DFT-HSE06 predicts that Pb at the In position (site 1 of 2) in trigonal Y9In3O2 in #164 (1 in 6) has an average DOS within approximately ±0.4 eV of the Fermi level of 0.709 states/eV per atom.

optPBE-vdW predicts that Zr substituting for La (site 1 of 2) in La3Ru in Pnma (4.17% Zr) has an average DOS within approximately ±0.4 eV of the Fermi level of 1.212 states/eV per atom.

DFT-HSE06 gives Hf at the Ta position in γ′-TaCo3 (1 in 8) an average DOS within approximately ±0.4 eV of the Fermi level of 0.338 states/eV per atom.

DFT-HSE06 gives Na at the Ti position (6-fold site) in hexagonal titanium(II) oxide in #189 (1 in 18) an average DOS within approximately ±0.4 eV of the Fermi level of 0.162 states/eV per atom.

DFT (LDA) predicts that Ti at the Nb position (site 2 of 2) in orthorhombic NbRh in #51 (1 in 12) (remark: doubtful: the cells may differ in a second way, such as a distortion that only some of them made, so their differences needn't come from the stated change) has an average DOS within approximately ±0.4 eV of the Fermi level of 0.750 states/eV per atom.

GW (G₀W₀@PBEsol) predicts that rock salt titanium(IV) carbide has an average DOS within approximately ±0.4 eV of the Fermi level of 0.098 states/eV per atom.

r²SCAN+rVV10 predicts that infinite-layer CaCuO2 has an average DOS within approximately ±0.4 eV of the Fermi level of 0.170 states/eV per atom.

DFT-HSE06 predicts that Nb at the W position (site 5 of 5) in trigonal W5MoN6 in #156 (1 in 20) has an average DOS within approximately ±0.4 eV of the Fermi level of 0.536 states/eV per atom.

r²SCAN+D3(BJ) predicts that Nb at the Zr position in tetragonal Zr2Ag3 in #139 (1 in 10) has an average DOS within approximately ±0.4 eV of the Fermi level of 0.519 states/eV per atom.

DFT-r2SCAN gives monoclinic AgCu7 in #10 an average DOS within approximately ±0.4 eV of the Fermi level of 0.280 states/eV per atom.

SG4 gives Au substituting for Ni (next to 6 Al and 6 Ni) in Ni5Al3 in Cmmm (1 in 20) an average DOS within approximately ±0.4 eV of the Fermi level of 0.471 states/eV per atom.

DFT-r2SCAN predicts that BaCa2Mg2Sn2 in R-3m has an average DOS within approximately ±0.4 eV of the Fermi level of 0.214 states/eV per atom.

DFT-PBEsol predicts that rhombohedral Ca2RhPt3 in #166 has an average DOS within approximately ±0.4 eV of the Fermi level of 0.527 states/eV per atom.

DFT-PBEsol gives a neutral Ca-site vacancy in tetragonal CaPdRuGe2 in #119 (25-atom cell) an average DOS within approximately ±0.4 eV of the Fermi level of 0.431 states/eV per atom.

DFT-PBEsol predicts that tetragonal CaAuBi2 in #129 has an average DOS within approximately ±0.4 eV of the Fermi level of 0.529 states/eV per atom.

DFT-HSE06 gives Cu at the vanadium position in CsCl-type VRu (25% Cu) an average DOS within approximately ±0.4 eV of the Fermi level of 0.619 states/eV per atom.